LAK + Boltzmann transport with a constant mean free path run on SrAg₂ in #74, r2SCAN-optimized geometry with lattice parameters a < b < c (remark: the same calculation in r2SCAN missed its lab check) finished: Hall carrier concentration n_H at 295 K (from the magnitude of the mean R_H) = 1.68 ×10²² cm⁻³, μ_H/λ at 295 K (mean free path λ in nm) = 1.97 cm²/(V s)
r²SCAN + Boltzmann transport with a constant mean free path run on Hf2Ni in I4/mcm, r2SCAN structure (remark: this method missed its lab check; the bands' parts of the mean Hall coefficient nearly cancel, so unequal scattering could change even its sign) finished: Hall carrier concentration n_H at 295 K (from the magnitude of the mean R_H) = 1.13 ×10²² cm⁻³, μ_H/λ at 295 K (mean free path λ in nm) = 1.90 cm²/(V s)
r²SCAN + SOC + Boltzmann transport with a constant mean free path run on NbRh in Pmma, r2SCAN structure, axes b < c < a (remark: the same calculation in r2SCAN missed its lab check) finished: Hall carrier concentration n_H at 295 K (from the magnitude of the mean R_H) = 5.86 ×10²² cm⁻³, μ_H/λ at 295 K (mean free path λ in nm) = 1.29 cm²/(V s)
PBEsol + Boltzmann transport with a constant mean free path run on hcp Hf in P63/mmc, r2SCAN structure (remark: the same calculation in r2SCAN missed its lab check) finished: Hall carrier concentration n_H at 295 K (from the magnitude of the mean R_H) = 4.73 ×10²² cm⁻³, μ_H/λ at 295 K (mean free path λ in nm) = 0.964 cm²/(V s)
HSE06 + Boltzmann transport with a constant mean free path run on Lu₂MgGe₂ in #127, crystal structure from r2SCAN (remark: the same calculation in r2SCAN missed its lab check) finished: Hall carrier concentration n_H at 295 K (from the magnitude of the mean R_H) = 1.77 ×10²² cm⁻³, μ_H/λ at 295 K (mean free path λ in nm) = 1.07 cm²/(V s)
r²SCAN + Boltzmann transport with a constant mean free path run on YPd₂Si₂ in #139, crystal structure from r2SCAN (remark: this method missed its lab check; the bands' parts of the mean Hall coefficient nearly cancel, so unequal scattering could change even its sign) finished: Hall carrier concentration n_H at 295 K (from the magnitude of the mean R_H) = 11.9 ×10²² cm⁻³, μ_H/λ at 295 K (mean free path λ in nm) = 0.465 cm²/(V s)
HSE06 + Boltzmann transport with a constant mean free path run on CaAuIn in #62, r2SCAN-relaxed structure, b < a < c (remark: the same calculation in r2SCAN missed its lab check) finished: Hall carrier concentration n_H at 295 K (from the magnitude of the mean R_H) = 2.32 ×10²² cm⁻³, μ_H/λ at 295 K (mean free path λ in nm) = 1.25 cm²/(V s)
HSE06 + Boltzmann transport with a constant mean free path run on HfReSi in #189, crystal structure from r2SCAN (remark: the same calculation in r2SCAN missed its lab check; so anisotropic that a polycrystal's value can lie far from the mean) finished: Hall carrier concentration n_H at 295 K (from the magnitude of the mean R_H) = 0.425 ×10²² cm⁻³, μ_H/λ at 295 K (mean free path λ in nm) = 4.09 cm²/(V s)
HSE06 + Boltzmann transport with a constant mean free path run on CaPd2As2 in I4/mmm, r2SCAN structure (remark: the same calculation in r2SCAN missed its lab check) finished: Hall carrier concentration n_H at 295 K (from the magnitude of the mean R_H) = 14.2 ×10²² cm⁻³, μ_H/λ at 295 K (mean free path λ in nm) = 0.303 cm²/(V s)
r²SCAN + SOC + Boltzmann transport with a constant mean free path run on NiPdAs in #189, crystal structure from r2SCAN (remark: the same calculation in r2SCAN missed its lab check) finished: Hall carrier concentration n_H at 295 K (from the magnitude of the mean R_H) = 14.7 ×10²² cm⁻³, μ_H/λ at 295 K (mean free path λ in nm) = 0.327 cm²/(V s)